Formula  Symmetry  Functional  Remark  Energy relative to the P3221 phase [meV per atom]
rock-salt mercury telluride  No. 225  PET-OMat-S (machine-learned potential)  -  117.2
β-mercury sulfide  -  DFT-LDA  -  42.20
β-quartz silica  -  DFT (PBEsol)  doubtful: it includes the strain energy of another functional's geometry  5.44
Se (selenium)  No. 12  DFT (PBE)  doubtful: it includes the strain energy of another functional's geometry  140.2